Calculated properties

Formula & Symmetry & System & Theory & Remark & Activation energy of diffusion at a fixed vacancy concentration [eV] \\
\hline
OsAl & Pm-3m & Mo migration by the vacancy mechanism, starting from Mo on Os's site and a vacancy of Os, whose lowest pair has Mo moved to Al's site & DFT (r2SCAN) & this method missed its lab check; an upper bound & 2.63 \\
Ta2C & P-3m1 & Bi migration by the vacancy mechanism, on Ta's site, paired with a vacancy of Ta & optB86b-vdW on r2SCAN geometries & the same calculation in r2SCAN missed its lab check & 2.71 \\
AlTa2C & #194 & vacancy-mediated migration of Ir, on Al's site, paired with a vacancy of Al & RPBE on r2SCAN geometries & the same calculation in r2SCAN missed its lab check & 0.85 \\
titanium(III) nitride & #225 & vacancy-mediated migration of Sc, on Ti's site, paired with a vacancy of Ti & RPBE on r2SCAN geometries & the same calculation in r2SCAN missed its lab check & 3.57 \\